KNaTeBr<sub>2</sub>Cl<sub>4</sub> (space group C2, #5); LDA; electron effective mass: 1.06 m_e
Lu4N2TeSSe (space group Cm); r2SCAN+D3(BJ); electron effective mass: 0.54 m_e
Cu<sub>2</sub>Al<sub>2</sub>Se<sub>3</sub>Te (space group C2, #5); PBEsol; electron effective mass: 0.11 m_e
Zn<sub>3</sub>Se<sub>2</sub>Te (space group Imm2, #44); MS2; electron effective mass: 0.11 m_e
NaLaSnO<sub>4</sub> (space group P4/nmm, #129); PBEsol; electron effective mass: 0.40 m_e
MgYGaO<sub>4</sub> (space group Imma, #74); HLE17; electron effective mass: 0.39 m_e
Na<sub>3</sub>Ba<sub>2</sub>CaP<sub>2</sub>Sb (space group Amm2, #38); r2SCAN+D4; electron effective mass: 0.41 m_e
RbBa2O6At (space group R-3); r2SCAN; electron effective mass: 0.76 m_e
AlScO<sub>3</sub> (space group P2<sub>1</sub>/m, #11); PBEsol; electron effective mass: 2.58 m_e
Sr<sub>3</sub>GeO (space group Imma, #74); HSE06; electron effective mass: 0.13 m_e
AcGaF<sub>6</sub> (space group R-3m, #166); TASK; electron effective mass: 0.57 m_e
Fr2NaAlF6 (space group Fm-3m); LDA+SOC; electron effective mass: 0.38 m_e
Rb<sub>2</sub>AuLiSe<sub>2</sub> (space group C2/m, #12); WC; electron effective mass: 0.40 m_e
Sr2HgMoO6 (space group I4/m); r2SCAN+D3(BJ); electron effective mass: 0.46 m_e
RbAuTeSe<sub>2</sub> (space group C2/c, #15); r2SCAN+D3(BJ)-ATM; electron effective mass: 0.40 m_e
CsLiGeF<sub>6</sub> (space group P312, #149); r2SCAN; electron effective mass: 0.62 m_e